Simulation summary

Formula & Space group & System & Method & Remark & Formation energy from the elements [eV atom⁻¹] & lab value \\
\hline
Ti2PSe2 & R-3m, #166 & nanosheet, 1L & r2SCAN+D3(BJ) & - & -1.2 & - \\
ordered Cs0.5Rb0.5AgBr3 & I-4m2, #119 & - & DFT-LDA & doubtful: it includes the strain energy of another functional's geometry & -1.2 & - \\
Ba5Zn4Cd2 & Amm2 & - & PET-OMat-S (machine-learned potential) & - & -0.2 & - \\
Cd3ZnSe3Te & Cm & - & r2SCAN+rVV10 & doubtful: it includes the strain energy of another functional's geometry & -0.7 & - \\
Sc2Ir3Zn & P-3m1, #164 & - & optB86b-vdW & doubtful: it includes the strain energy of another functional's geometry & -0.8 & - \\
Ti2Mo3S10 & Cm, #8 & nanosheet, 1L & PET-MAD-S 1.6 (machine-learned potential) & doubtful: it includes the strain energy of another functional's geometry & -1.1 & - \\
TiMoS2Se2 & Pm & - & hybrid DFT (HSE06) & doubtful: it includes the strain energy of another functional's geometry & -1.0 & - \\
Pd3Se4 & C2/m & - & r2SCAN+D3(BJ) & - & -0.3 & - \\
BaSiO3 & R-3m & - & hybrid DFT (HSE06) & - & -2.9 & BaSiO3 (P212121): formation enthalpy -1623.6 kJ/mol, or -3.3655 eV/atom (298 K) \\
V5Cr4Zn & P4/mmm & - & DFT (PBEsol) & - & 0.0 & - \\
Ba4Sr4CuAg3Sb4 & P-43m & - & r2SCAN+rVV10 & doubtful: it includes the strain energy of another functional's geometry & -0.8 & - \\
LaY3PtCu3 & Pmm2, #25 & - & DFT (PBEsol) & - & -0.5 & - \\
Sc6Pb2S & P-3m1, #164 & - & hybrid DFT (HSE06) & doubtful: it includes the strain energy of another functional's geometry & -0.7 & - \\
TiIn2 & Cmmm, #65 & - & r2SCAN+SOC & - & -0.2 & - \\
Sr2CN2ClBr & Cm, #8 & - & DFT (PBEsol) & - & -1.6 & - \\
ZrSeTe & P6_3mc, #186 & - & DFT (r2SCAN) & doubtful: it includes the strain energy of another functional's geometry & -1.3 & - \\
GaAl2B2As5 & R3m, #160 & - & rev-vdW-DF2 & doubtful: it includes the strain energy of another functional's geometry & -0.1 & - \\
AuGaTe2 & Ibam, #72 & - & SCAN & doubtful: it includes the strain energy of another functional's geometry & -0.3 & - \\
Sc2IrPt3 & R-3m & - & DFT (r2SCAN) & - & -0.9 & - \\
ScAlInGaO6 & R3, #146 & - & DFT (PBEsol) & - & -2.6 & - \\
AgGe2P3 & Cc & - & DFT-LDA & doubtful: it includes the strain energy of another functional's geometry & 0.0 & - \\
Fe2CoNi4 & R3m, #160 & - & PET-OMat-S (machine-learned potential) & - & 0.0 & - \\
Cr2MoAu12 & I4/m, #87 & - & DFT (PBEsol) & - & 0.1 & - \\
TaFeTe2 & P3m1, #156 & - & r2SCAN+rVV10 & - & -0.2 & - \\
Cr2PdTe6 & P-31m, #162 & nanosheet, 1L & MS-B86bl & doubtful: it includes the strain energy of another functional's geometry & -0.3 & - \\
Ca3HfSn2N6 & C2/m, #12 & - & MS0 & - & -0.8 & - \\
K2Cd3SnP4 & Cm, #8 & - & hybrid DFT (HSE06) & doubtful: it includes the strain energy of another functional's geometry & -0.3 & - \\
CuAgHgSnS2Se2 & P1, #1 & - & GAM & - & -0.2 & - \\
ordered Sb2AsTe0.5Se1.5 & Cm, #8 & - & HSE06+D3(BJ) & doubtful: it includes the strain energy of another functional's geometry & -0.1 & - \\
YScAlInN4 & Cm, #8 & - & DFT-LDA & - & -1.4 & - \\
Rh2InP & Pmmn, #59 & - & hybrid DFT (HSE06) & doubtful: it includes the strain energy of another functional's geometry & -0.9 & - \\
MgPt4Pd4 & I4/mmm, #139 & - & DFT (r2SCAN) & - & -0.3 & - \\